{"formula": "NaPtCu", "sg": "Imma", "xc": "r²SCAN", "bulk modulus [GPa]": 102}
{"formula": "ScTi2Pb", "sg": "Cmcm", "xc": "r²SCAN", "bulk modulus [GPa]": 89}
{"formula": "Ag2CdGeS4", "sg": "Pmn21", "xc": "NEVPT2", "energy of Co²⁺'s ⁴T1(F) band [eV]": 0.773, "energy of Co²⁺'s ⁴T1(P) band [eV]": 2.33}
{"formula": "Zr5Pb2C3", "sg": "R-3m", "xc": "r²SCAN", "net magnetic moment [μB/atom]": 0.00}